Calculations on tetragonal manganese(IV) oxide (MnO2) (P42nm) with DFT-PBE (remark: doubtful) yield a reciprocal of the direction-averaged inverse hole effective mass of 2.152 m_0.
With PET-OMat-S (machine-learned potential), we obtain for zinc-blende magnesium telluride a bulk modulus B0 of 30 GPa.
Calculations on Al4HfZrC5 (R3m) (+0.75% biaxial strain in the (0001) plane) with DFT (r2SCAN) yield a lattice constant a of 3.353 Å, a c of 40.77 Å, a density of 5.495 g/cm3, a mean nearest-neighbour (NN) spacing of 2.089 Å, a smallest first-neighbour distance of hafnium of 2.339 Å and a longest Hf bond length in the first coordination shell of 2.367 Å.
Calculations on trigonal Ga2AlPAs2 (P3m1) with DFT-PBE yield an electron effective mass of 0.06 m_0.
With WC, we obtain for Co3NiSi4 (R3) (-1.5% biaxial strain in the (0001) plane) a volume per atom of 10.6 Å³/atom.
With DFT-PBE, we obtain for rhombohedral GaAlO3 (R-3) (under uniaxial strain of +1.2% in the [0001] direction) a lattice constant a of 4.923 Å, a c of 13.57 Å, a density of 5.062 g/cm3, a mean nearest-neighbour (NN) spacing of 1.903 Å, a smallest first-neighbour distance of gallium of 1.938 Å and a longest Ga bond length in the first coordination shell of 2.138 Å.
Calculations on orthorhombic Co3Ag3Sn2 (Pmm2) with DFT-PBE yield a net spin moment of 0.52 μ_B/atom.
With DFT-PBEsol, we obtain for orthorhombic Ru4IrNi3 (Fmm2) (-3% equibiaxial strain in (010)) a volume per atom of 12.0 Å³/atom.